When Rh6VO4(PO4)5 [Amm2] is calculated with DFT (r2SCAN), the average LO phonon energy is 96 meV, the clamped-ion dielectric constant ε$_∞$ for polaron modeling is 5.27 and the static dielectric constant used in the polaron calculation is 8.1.
When cubic Be$_3$WN$_4$ [P$\bar{4}$3m] is calculated with DFT (r2SCAN), the average LO phonon energy is 111 meV, the clamped-ion dielectric constant ε$_∞$ for polaron modeling is 5.82 and the static dielectric constant used in the polaron calculation is 12.1.